DFT results

When the band of the umbrella of CH3 bonded to C (one mode per cell) at the reacting site after the step Hf-O-H* + ZnEt2 → Hf-O-ZnEt* + C2H6 (earlier: HfCl4 binds at O-H and loses Cl as HCl, then H2O replaces the grafted group's Cl with OH, releasing HCl (three times)) on (101)-oriented alpha-cristobalite SiO₂ with 4.9 Q3 Si-OH surface sites per nm² (1.6 nm² cell) is calculated with rev-vdW-DF2 (remark: such values missed their lab check in r2SCAN+rVV10; the product may have lower forms), the harmonic frequency is 1359 1/cm.